silicon-I, C_{i}-F_{i} pair, charge -1, Cs symmetry, atom: the defect's F, with 1 Si as neighbours; r²SCAN (remark: further local modes may be missing); ωE (stiffest axis, all other atoms clamped): 575 cm-1; single-atom vibrational frequency along the axis of intermediate stiffness with all other atoms frozen: 275 cm-1; Einstein-oscillator wavenumber ν̃_E for one atom vibrating along its axis of smallest force constant in an otherwise rigid lattice: 238 cm-1
monoclinic HfO2 (space group P21/c), Zr on Hf's site next to interstitial O, charge +2, C1 symmetry, atom: the defect's O, with 2 O and 2 Hf as neighbours; RPBE at r2SCAN's lattice; ωE (stiffest axis, all other atoms clamped): 584 cm-1
α-alumina, Cl_{O}-O_{i} pair, charge +1, C1 symmetry, atom: the defect's O, with 1 O and 2 Al as neighbours; r²SCAN (remark: the structure may be metastable in r2SCAN); ωE (stiffest axis, all other atoms clamped): 874 cm-1; single-atom vibrational frequency along the axis of intermediate stiffness with all other atoms frozen: 609 cm-1; Einstein-oscillator wavenumber ν̃_E for one atom vibrating along its axis of smallest force constant in an otherwise rigid lattice: 340 cm-1
h-boron nitride, H_{i} center, at the measured lattice, charge +1, C3v symmetry, atom: the defect's H, with 1 N as neighbours; r²SCAN; ωE (stiffest axis, all other atoms clamped): 3081 cm-1; single-atom vibrational frequency along the axis of intermediate stiffness with all other atoms frozen: 995 cm-1; Einstein-oscillator wavenumber ν̃_E for one atom vibrating along its axis of smallest force constant in an otherwise rigid lattice: 992 cm-1
4H-silicon carbide (space group P6_3mc, No. 186), S incorporated on the C sublattice next to vanadium incorporated on the Si sublattice, 4H polytype, charge +2, Cs but nearly C3v symmetry, atom: the defect's S, with 3 Si and 1 V as neighbours; RPBE at r2SCAN's lattice; ωE (stiffest axis, all other atoms clamped): 393 cm-1
diamond-cubic Ge (space group Fd-3m), B on Ge's site next to interstitial H, at the measured lattice, charge 0, C3v symmetry, atom: the defect's B, with 1 H and 3 Ge as neighbours; r²SCAN; ωE (stiffest axis, all other atoms clamped): 590 cm-1; single-atom vibrational frequency along the axis of intermediate stiffness with all other atoms frozen: 552 cm-1; Einstein-oscillator wavenumber ν̃_E for one atom vibrating along its axis of smallest force constant in an otherwise rigid lattice: 552 cm-1
InGaZnO4 (space group P2/m), interstitial O, Ga and Zn ordered in rows, charge 0, C1 but nearly Cs symmetry, atom: the defect's O, with 1 O, 1 Ga and 1 In as neighbours; r²SCAN; ωE (stiffest axis, all other atoms clamped): 718 cm-1; single-atom vibrational frequency along the axis of intermediate stiffness with all other atoms frozen: 598 cm-1; Einstein-oscillator wavenumber ν̃_E for one atom vibrating along its axis of smallest force constant in an otherwise rigid lattice: 187 cm-1
β-silicon nitride, Hf_{Si}-P_{Si} pair, charge -3, C1 symmetry, atom: the defect's P, with 2 N as neighbours; RPBE at r2SCAN's lattice (remark: further local modes may be missing); ωE (stiffest axis, all other atoms clamped): 395 cm-1
alpha-quartz silica (space group P3_221, No. 154), P_{Si}-H_{i} pair, charge 0, C1 symmetry, atom: the defect's P, with 1 H and 4 O as neighbours; r²SCAN; ωE (stiffest axis, all other atoms clamped): 674 cm-1; single-atom vibrational frequency along the axis of intermediate stiffness with all other atoms frozen: 662 cm-1; Einstein-oscillator wavenumber ν̃_E for one atom vibrating along its axis of smallest force constant in an otherwise rigid lattice: 649 cm-1
zinc-blende AlAs (space group F-43m), Be on Al's site, charge -1, Td symmetry, atom: the defect's Be, with 4 As as neighbours; r²SCAN; ωE (stiffest axis, all other atoms clamped): 435 cm-1; single-atom vibrational frequency along the axis of intermediate stiffness with all other atoms frozen: 434 cm-1; Einstein-oscillator wavenumber ν̃_E for one atom vibrating along its axis of smallest force constant in an otherwise rigid lattice: 434 cm-1
HfSiO4 (space group I41/amd), Si on Hf's site, charge 0, Cs symmetry, atom: the defect's Si, with 5 O and 1 Si as neighbours; r²SCAN (remark: the structure may be metastable in r2SCAN); ωE (stiffest axis, all other atoms clamped): 500 cm-1; single-atom vibrational frequency along the axis of intermediate stiffness with all other atoms frozen: 472 cm-1; Einstein-oscillator wavenumber ν̃_E for one atom vibrating along its axis of smallest force constant in an otherwise rigid lattice: 403 cm-1
beta-Ga2O3 (space group C2/m), C on O's site next to Hf on Ga's site, charge -1, at a 6-fold site of Ga and a 4-fold site of O, C1 symmetry, atom: the defect's C, with 3 Ga and 1 Hf as neighbours; r²SCAN; ωE (stiffest axis, all other atoms clamped): 894 cm-1; single-atom vibrational frequency along the axis of intermediate stiffness with all other atoms frozen: 710 cm-1; Einstein-oscillator wavenumber ν̃_E for one atom vibrating along its axis of smallest force constant in an otherwise rigid lattice: 629 cm-1
wurtzite gallium nitride (space group P6_3mc, No. 186), F_{N}-F_{N} pair, charge +2, C1 symmetry, atom: the defect's F with the longer distance to its nearest Ga, with 3 Ga and 1 F as neighbours; r²SCAN; ωE (stiffest axis, all other atoms clamped): 332 cm-1; single-atom vibrational frequency along the axis of intermediate stiffness with all other atoms frozen: 257 cm-1; Einstein-oscillator wavenumber ν̃_E for one atom vibrating along its axis of smallest force constant in an otherwise rigid lattice: 227 cm-1
sinoite (disilicon dinitride oxide), P_{Si}-H_{i} pair, charge 0, C1 symmetry, atom: the defect's H, with 1 P as neighbours; r²SCAN; ωE (stiffest axis, all other atoms clamped): 2305 cm-1; single-atom vibrational frequency along the axis of intermediate stiffness with all other atoms frozen: 1380 cm-1; Einstein-oscillator wavenumber ν̃_E for one atom vibrating along its axis of smallest force constant in an otherwise rigid lattice: 1221 cm-1
C (space group Fd-3m), interstitial H, charge +1, C1 but nearly C2 symmetry, atom: the defect's H, with 2 C as neighbours; r²SCAN; ωE (stiffest axis, all other atoms clamped): 3039 cm-1; single-atom vibrational frequency along the axis of intermediate stiffness with all other atoms frozen: 1627 cm-1; Einstein-oscillator wavenumber ν̃_E for one atom vibrating along its axis of smallest force constant in an otherwise rigid lattice: 410 cm-1
wurtzite zinc oxide, Li_{Zn}-H_{i} pair, charge 0, C3v symmetry, atom: the defect's H, with 1 O as neighbours; r²SCAN; ωE (stiffest axis, all other atoms clamped): 3632 cm-1; single-atom vibrational frequency along the axis of intermediate stiffness with all other atoms frozen: 627 cm-1; Einstein-oscillator wavenumber ν̃_E for one atom vibrating along its axis of smallest force constant in an otherwise rigid lattice: 622 cm-1